DFT-r2SCAN run on NiNb (P2_1/m) finished: lowest q = 0 optical phonon frequency ν_opt (minus sign if imaginary) = 94.56 cm-1
DFT-PBEsol run on CdAlSbS (R3m) finished: V/N = 26.8 Å^3/atom